First-principles data

[r²SCAN+rVV10] hydroxylated m-HfO2(-111) with terminal and bridging OH coverages of 2.3 and 2.3 nm⁻², surface O atom (bonded to 3 Hf, and to Si of the adsorbate; 0.9 Å below the adsorbate-free surface's top heavy atom) beside intact adsorbed SiBr4, 0.76 nm⁻² coverage (remark: partly dissociated, with a bond stretched by over 18%; at best metastable, as a reacted form is lower): shortest O–Hf bond length = 2.20 angstrom, length of the longest oxygen–hafnium bond = 2.58 angstrom, O–Si bond length to the adsorbate = 1.75 angstrom